Task: estimate the WC result for the (010) surface of löllingite (iron diarsenide) (18.0 Å film) (remark: doubtful: it includes the strain energy of another functional's geometry).
Answer: surface energy 1.56 J/m²